formula  symmetry  case  method  work function [eV]
Zr2Fe2GeSi  Pmma  (011) surface  r²SCAN  3.9
(10-10)-oriented Zr₂InLuN₂ surface  P6₃/mmc  -  r²SCAN  3.4
(121)-oriented Ag₅Ba₆ surface  Immm  -  r²SCAN  2.3
(010)-oriented Nb₂LaO₆ surface  Pmma  -  r²SCAN  4.8
(112)-oriented InNi₂Nd₂ surface  Immm  non-spin-polarized  r²SCAN  3.4
(010)-oriented ZrSc₇Ca₄O₁₆ surface  Pmc2₁  -  r²SCAN  3.1
(101)-oriented Lu₂Ca₃Ge₅ surface  Pnma  -  r²SCAN  3.3
(0001)-oriented Sb₃Te₄ surface  R-3m  -  r²SCAN+D4  4.3
Th3PaC4  R-3m  (01-18) surface  r²SCAN+rVV10  2.4
(11-24)-oriented CuBaSi surface  P6₃/mmc  -  r²SCAN+rVV10  2.9
(10-14)-oriented GaMo₅ surface  P-3m1  -  r²SCAN  4.4
cobalt monogermanide (CoGe)  P-62m  (20-21) slab, non-spin-polarized  r²SCAN  4.9
RhGeP  Pmn21  (100) surface  r²SCAN  4.7
(301)-oriented Pd₂YSi surface  Pnma  -  PBEsol  4.1
(10-17)-oriented PdFe₃Zr₂ surface  R-3m  -  r²SCAN  3.7
TiRe2FeAl2  C2/m  (101) surface  r²SCAN  4.5